Calculated properties

NbRu5NiAl5 in I-4m2, No. 119, neutral ruthenium-site vacancy (V_Ru) (next to 6 Al, 2 Nb and 6 Ru), 24-atom cell
functional: r2SCAN+SOC
electronic DOS in a window of about ±0.4 eV centered on the Fermi energy: 0.344 states/eV per atom

Au5BiS4 in P-1, No. 2
functional: DFT (r2SCAN)
computed largest spacing between adjacent energy levels near the Fermi level: 0.208 eV
computed HOMO-LUMO energy gap ΔE_HL: 0.208 eV